compound	symmetry	system	functional	remark	separation of the neighboring indium atoms pulled apart most when sheared to 7.4% strain [Å]
In	I4/mmm, #139	bct structure, (011) plane sheared toward [100], with the other stresses relaxed	r2SCAN meta-GGA	in r2SCAN the structure is unstable, or nearly so, even before it's strained	3.570